DFT results

## AuGaSn2 [R3m, rhombohedral]
DFT (r2SCAN) results
ħω_p (intraband, unscreened): 7.76 eV
lowest bare plasma energy over all polarisations: 7.37 eV
lowest-energy plasmon: 12.67 eV
LSPR quality factor −ε′/ε″ (λ = 633 nm): 1.1
αs (opaque sample): 21 %
luminous transmittance of a 10 nm thick film: 19 %

## K2VO2(PO4) [P21/c, monoclinic]
DFT (r2SCAN) results
nearest-neighbour P–O distance: 1.50 angstrom
nearest-neighbour V–O distance: 1.62 angstrom
nearest-neighbour K–O distance: 2.61 angstrom

## BiSb3O9 [P21/m, monoclinic]
DFT (r2SCAN) results
occupation n_5p per Sb atom: 1.1
antimony 5p band centre (filled states only, valence band top at zero): -5.05 eV
occupation n_2p per O atom: 5.0
oxygen 2p band centre (filled states only, valence band top at zero): -2.70 eV

## Mo2CoRu [I4/mmm]
r²SCAN + spin-orbit coupling results
MAE density: 0.073 MJ/m³
MAE: 0.025 meV per magnetic atom

## Gd2CuGa3 [P3m1, trigonal]
DFT (r2SCAN) results
free-carrier plasma frequency: 1.81 eV
root-mean-square Fermi velocity: 3.99 ×10⁵ m/s
electrical resistivity times electron MFP: 64.6 ×10⁻¹⁶ Ω m²
ħω_p,min: 1.09 eV
highest plasma frequency ωp in any direction: 2.08 eV
ρλ product along the best axis: 50.9 ×10⁻¹⁶ Ω m²

## Ti3Pd4Sb4 [Pm, monoclinic]
DFT (r2SCAN) results
Ti-3d N(EF) per eV per Ti atom: 0.62
Pd-4d N(EF) per eV per Pd atom: 0.11
Sb-5s N(EF) per eV per Sb atom: 0.008
Sb-5p N(EF) per eV per Sb atom: 0.13

## Cr3W(PO4)6 [P1, triclinic]
r²SCAN+U results
average Bader volume per Cr atom: 6.7 Å^3
average Bader volume per W atom: 8.4 Å^3
average Bader volume per P atom: 2.8 Å^3
average Bader volume per O atom: 15.4 Å^3

## YVO3 [P63cm, hexagonal]
r²SCAN+U results
conduction-band effective mass: 2.50 m_e

## Ca3Pt2P3 [Cmcm]
DFT (r2SCAN) results
free-carrier plasma frequency: 2.79 eV
root-mean-square Fermi velocity: 4.83 ×10⁵ m/s
electrical resistivity times electron MFP: 34.2 ×10⁻¹⁶ Ω m²
ħω_p,min: 1.07 eV
highest plasma frequency ωp in any direction: 4.43 eV
ρλ product along the best axis: 15.0 ×10⁻¹⁶ Ω m²

## Fe3Ni [P4/mmm]
DFT (r2SCAN) results
ħω_p (intraband, unscreened): 6.64 eV
lowest bare plasma energy over all polarisations: 6.51 eV
lowest-energy plasmon: 15.52 eV
LSPR quality factor −ε′/ε″ (λ = 633 nm): 0.17
αs (opaque sample): 35 %
luminous transmittance of a 10 nm thick film: 24 %

## La4BiAs2Te [P2/m, monoclinic]
r²SCAN+rVV10 results
nearest-neighbour La–As distance: 3.08 angstrom
nearest-neighbour La–Bi distance: 3.27 angstrom
nearest-neighbour La–Te distance: 3.27 angstrom

## SrGeOS [Pbcm, orthorhombic]
DFT (r2SCAN) results
pressure coefficient of the band gap dE_g/dP: -51.5 meV/GPa
computed band gap volume deformation potential: 2.31 eV
computed rate of change of the minimum vertical gap with the natural logarithm of volume: 1.32 eV
inverse volume compressibility: 44.8 GPa

## Au3Sn2Bi2 [C2/m, monoclinic]
r²SCAN+rVV10 results
L* value: 89
CIE a*: -1
CIELAB yellow-blue coordinate b*: 2
C* (CIELAB color): 2

## K3SbO4 [P2/c, monoclinic]
DFT (r2SCAN) results
n-type DOS effective mass: 0.43 m_e
CB effective density of states at room temperature: 7e+18 cm⁻³
ΔE to next CB: 2.19 eV
hole effective mass mp*: 7.3 m_e
density of states effective mass of holes: 9.3 m_e
effective DOS Nv (T = 300 K): 7.1e+20 cm⁻³

## NiAs-type titanium monoantimonide
DFT (r2SCAN) results
ρ × λ (worst axis): 37.8 ×10⁻¹⁶ Ω m²

## YbMn2Ge2 [I4/mmm, tetragonal]
DFT (r2SCAN) results
modulus of rigidity: 48.7 GPa
Young's modulus (Y): 119 GPa
Poisson ratio: 0.22
ρ: 7.81 g/cm3
inverse volume compressibility: 70.6 GPa
universal elastic anisotropy index: 0.12